At the SevenNet-0 (machine-learned potential) level, tetragonal YGaO2S in P4mm shows a formation enthalpy of -2.3 eV atom⁻¹.
At the PET-OMAD-S (machine-learned potential) level, Ca2AsP7 in P1 shows a volume of 23 Å³ per atom.